PBEsol+DMFT at 600 K with a fixed double counting, paramagnetic predicts that Ca3La12Ni5N15 (P2) (double counting: fixed, bands: pbesol, kelvin: 600) has an energy gap from paramagnetic DMFT of 0.0 eV, a m*/m_band (DMFT) of 2.75, a DMFT electronic specific heat coefficient per formula unit of 164.2 mJ/(mol K²), a maximum persistent local magnetic moment along one axis in the paramagnetic state (DMFT) of 0.65 μB and a largest equal-time local moment ⟨m_z²⟩^(1/2) from dynamical mean-field theory (DMFT) of 1.12 μB.
r²SCAN+DMFT at 600 K with a fixed double counting, paramagnetic gives cubic Ti₃Mn₃C (Fd-3m) (double counting: fixed, bands: r2scan, kelvin: 600) an energy gap from paramagnetic DMFT of 0.0 eV, a DMFT local moment m_loc on long timescales of 0.95 μB and an instantaneous local moment (DFT+DMFT) of 2.3 μB.
r²SCAN+DMFT at 600 K with a fixed double counting, paramagnetic gives monoclinic TiPdAu₃ (Cm) (double counting: fixed, bands: r2scan, kelvin: 600) an energy gap from paramagnetic DMFT of 0.0 eV, a m*/m_band (DMFT) of 1.10, a maximum persistent local magnetic moment along one axis in the paramagnetic state (DMFT) of 0.10 μB and a largest equal-time local moment ⟨m_z²⟩^(1/2) from dynamical mean-field theory (DMFT) of 1.61 μB.
r²SCAN+DMFT at 600 K with a fixed double counting, paramagnetic predicts that tetragonal Ti₅Fe₂C₅Sb (P4/mmm) (double counting: fixed, bands: r2scan, kelvin: 600) has an energy gap from paramagnetic DMFT of 0.0 eV, a m*/m_band (DMFT) of 1.47, a DMFT electronic specific heat coefficient per formula unit of 15.0 mJ/(mol K²), a maximum persistent local magnetic moment along one axis in the paramagnetic state (DMFT) of 0.47 μB and a largest equal-time local moment ⟨m_z²⟩^(1/2) from dynamical mean-field theory (DMFT) of 1.75 μB.
r²SCAN+DMFT at 600 K with a fixed double counting, paramagnetic gives rhombohedral Ti₅Te₆ (R-3) (double counting: fixed, bands: r2scan, kelvin: 600) an energy gap from paramagnetic DMFT of 0.0 eV, a maximum persistent local magnetic moment along one axis in the paramagnetic state (DMFT) of 0.84 μB and a largest equal-time local moment ⟨m_z²⟩^(1/2) from dynamical mean-field theory (DMFT) of 1.75 μB.
PBEsol+DMFT at 600 K with a fixed double counting, paramagnetic predicts that tetragonal Ti₂Nb₃Fe₁₀Sn₅ (I4/mmm) has an energy gap from paramagnetic DMFT of 0.0 eV, a m*/m_band (DMFT) of 2.30, a DMFT electronic specific heat coefficient per formula unit of 132.8 mJ/(mol K²), a largest equal-time local moment ⟨m_z²⟩^(1/2) from dynamical mean-field theory (DMFT) of 1.87 μB and a maximum persistent local magnetic moment along one axis in the paramagnetic state (DMFT) of 0.80 μB.
r²SCAN+DMFT at 600 K with a fixed double counting, paramagnetic gives tetragonal ThCo₂Si₂ (I4/mmm) (double counting: fixed, bands: r2scan, kelvin: 600) an energy gap from paramagnetic DMFT of 0.0 eV, a m*/m_band (DMFT) of 1.49, a maximum persistent local magnetic moment along one axis in the paramagnetic state (DMFT) of 0.28 μB and a largest equal-time local moment ⟨m_z²⟩^(1/2) from dynamical mean-field theory (DMFT) of 1.36 μB.
PBEsol+DMFT at 600 K with J = 0.3 eV, paramagnetic predicts that orthorhombic ZnVN₂ (Pna2₁) (j: 0.3, double counting: following, bands: pbesol, kelvin: 600) has an energy gap from paramagnetic DMFT of 0.0 eV, a m*/m_band (DMFT) of 1.70, a DMFT electronic specific heat coefficient per formula unit of 23.9 mJ/(mol K²), a maximum persistent local magnetic moment along one axis in the paramagnetic state (DMFT) of 0.60 μB and a largest equal-time local moment ⟨m_z²⟩^(1/2) from dynamical mean-field theory (DMFT) of 1.60 μB.